First-principles data

According to rSCAN, Tl2CO3 in P63/mcm has a CBM effective mass of 0.36 mₑ. At the r2SCAN level, Pt6GeSi2 in P-6 (+1.5% (0001) biaxial strain) shows a cell parameter a of 6.633 Å, a lattice parameter c of 3.533 Å, a mass per unit volume of 16.03 g/cm³, an average distance from each atom to its closest neighbor of 2.476 Å, a d_min(Si–first shell) of 2.439 Å and a distance from Si to its farthest first-shell neighbor of 2.645 Å. At the LDA level, KNaSe in P4/nmm shows a c33 of 42.53 GPa, a c44 of 9.78 GPa, a VRH Poisson's ratio of 0.302, a polycrystalline P-wave velocity of 3.824 km s⁻¹, a vt (polycrystal) of 2.038 km s⁻¹ and a Debye temperature (elastic) of 219.8 K. At the PBEsol level, Al2SnO5 in Cmcm (remark: doubtful) shows a harmonic average of the effective mass of holes over crystal directions of 1.577 mₑ.